First-principles data

We ran r2SCAN+rVV10 on Cl6Cs2Pa (Fm-3m) and found that its Pa local moment is 0.92 μB.
We ran DFT (r2SCAN) on KLiTcF6 (P-31c) and found that its Tc local moment is 1.74 μB and its F local moment is 0.07 μB.
We ran DFT (r2SCAN) on Ba6IrSr8 (R-3) and found that its Ir local moment is -0.05 μB.
We ran DFT (r2SCAN) on CoMn3Mo2 (R-3m) and found that its Mo local moment is -0.13 μB and its Co local moment is 0.54 μB.
We ran r2SCAN+U on CrF6NaPb (P-31c) and found that its Cr local moment is 2.41 μB.
When InRbSe3Yb (Cmcm) is calculated with r2SCAN+rVV10, the Yb local moment is 0.13 μB.
We ran r2SCAN+U on CuMnO6W (P4_2nm) and found that its Cu local moment is -0.74 μB, its Mn local moment is 2.71 μB and its W local moment is 0.07 μB.
When EuF6Fr3 (R-3m) is calculated with DFT (r2SCAN), the Eu local moment is 5.88 μB.
We ran DFT (r2SCAN) on AgCl6IrNa (P-31c) and found that its Ag local moment is 0.08 μB, its Ir local moment is 0.44 μB and its Cl local moment is 0.05 μB.
When VMn5Si2 (R-3m) is calculated with DFT (r2SCAN), the V local moment is 0.58 μB and the Si local moment is 0.05 μB.
When Bi2K3MnSe6 (C2/m) is calculated with r2SCAN+rVV10, the Mn local moment is 3.96 μB.
We ran DFT (r2SCAN) on AgCrTi2 (P4/mmm) and found that its Ti local moment is -0.59 μB and its Cr local moment is 2.35 μB.